At the MACE-MPA-0 (machine-learned potential) level, SrTiNiAs₂ (space group No. 119) shows a G_VRH of 28.73 GPa, an E_VRH of 75.54 GPa, a second-order elastic constant C11 of 125.7 GPa, a second-order elastic constant C12 of 46.51 GPa, a second-order elastic constant C13 of 45.60 GPa and a second-order elastic constant C33 of 91.30 GPa.
At the r²SCAN level, ordered SrZr₀.₅Ti₀.₅O₃ (space group No. 12) shows a G_VRH of 67.42 GPa, an E_VRH of 179.0 GPa, a νH of 0.327, a polycrystalline longitudinal sound velocity of 7.054 km s⁻¹ and a polycrystalline transverse sound velocity of 3.574 km s⁻¹.
At the MACE-MPA-0 (machine-learned potential) level, iron disilicide (FeSi₂) (space group No. 12) shows a G_VRH of 103.9 GPa, an E_VRH of 254.0 GPa, a relative total energy (Cmce phase taken as zero) of 59.24 meV atom⁻¹, a νH of 0.222, a polycrystalline longitudinal sound velocity of 7.490 km s⁻¹ and a polycrystalline transverse sound velocity of 4.477 km s⁻¹. When FeSi2 (Cmce) is measured, the Young's modulus is 205 GPa.
At the MACE-MPA-0 (machine-learned potential) level, CoMn (space group No. 62) shows a G_VRH of 84.51 GPa, an E_VRH of 209.2 GPa, a νH of 0.238, a polycrystalline longitudinal sound velocity of 5.247 km s⁻¹, a polycrystalline transverse sound velocity of 3.077 km s⁻¹ and a ΘD (elastic) of 462.5 K.
According to MACE-MPA-0 (machine-learned potential), Sr4CuAuBi2 (space group P4/mmm) has a G_VRH of 15.65 GPa, an E_VRH of 39.39 GPa, a second-order elastic constant C11 of 46.73 GPa, a second-order elastic constant C12 of 22.49 GPa, a second-order elastic constant C13 of 12.47 GPa and a second-order elastic constant C33 of 56.29 GPa.
At the PET-OMat-S (machine-learned potential) level, Ir3Zn2 (space group R-3m) shows a G_VRH of 95.55 GPa, an E_VRH of 251.0 GPa, a second-order elastic constant C11 of 397.3 GPa, a second-order elastic constant C12 of 146.1 GPa, a second-order elastic constant C13 of 132.8 GPa and a second-order elastic constant C33 of 400.1 GPa.
According to rVV10, C₇H₆N₂S₈ (space group No. 5) has a G_VRH of 4.54 GPa, an E_VRH of 12.41 GPa and a νH of 0.367.
According to PET-OMat-S (machine-learned potential), Mg₂Sc₂Li (space group No. 139) (fixed Mg₂Sc₂Cu cell) has a G_VRH of 15.74 GPa, an E_VRH of 42.56 GPa, a second-order elastic constant C11 of 74.32 GPa, a second-order elastic constant C12 of 27.66 GPa, a second-order elastic constant C13 of 47.82 GPa and a second-order elastic constant C33 of 47.12 GPa.
At the SevenNet-0 (machine-learned potential) level, MgHgTe2 (space group Amm2) shows a G_VRH of 10.99 GPa, an E_VRH of 29.89 GPa, a highest Γ-point phonon frequency of the simulation cell of 253.4 cm-1, an energy difference ΔE with respect to the I4̄2d ordered configuration of -9.077 meV atom⁻¹, a νH of 0.359 and a polycrystalline longitudinal sound velocity of 2.995 km s⁻¹.
According to PET-OMAD-S (machine-learned potential), BeMg₃S₂Se₂ (space group No. 160) has a G_VRH of 16.94 GPa, an E_VRH of 46.14 GPa, a second-order elastic constant C11 of 78.39 GPa, a second-order elastic constant C12 of 42.60 GPa, a second-order elastic constant C13 of 37.38 GPa and a second-order elastic constant C33 of 113.5 GPa.
At the PET-OMat-S (machine-learned potential) level, Cr₃Ge₅Se₂Te₆ (space group No. 8) shows a G_VRH of 19.00 GPa, an E_VRH of 49.27 GPa, a νH of 0.296, a polycrystalline longitudinal sound velocity of 3.318 km s⁻¹, a polycrystalline transverse sound velocity of 1.784 km s⁻¹ and a ΘD (elastic) of 202.6 K.
According to MACE-MPA-0 (machine-learned potential), VMnGa (space group No. 107) has a G_VRH of 83.35 GPa, an E_VRH of 210.1 GPa, a second-order elastic constant C11 of 231.3 GPa, a second-order elastic constant C12 of 107.0 GPa, a second-order elastic constant C13 of 100.9 GPa and a second-order elastic constant C33 of 233.2 GPa.